Computed values

When the reaction O-H* + AlMe2(OiPr) → O-AlMe2* + iPrOH (AlMe2(OiPr) = isopropoxodimethylaluminium) at a full inhibitor layer of acetic acid (bound by AcOH + OH* → C2H3O2* + H2O; 5.4 per nm²), less one molecule per cell, on OH-terminated amorphous Al2O3 (7.2 OH nm⁻²) (in-plane cell area 1.11 nm², pressure of the gas 10 Pa) is calculated with transition-state theory on rev-vdW-DF2//r²SCAN+rVV10 (remark: not checked against measurements; one patch of a glass that a learned potential made; the reference layer relaxed to a lower form; the slab has a lower form; with estimated vibrations), the log10 of the first-order rate constant for reaction of the adsorbed species, in s⁻¹, at 250 °C is -3.6.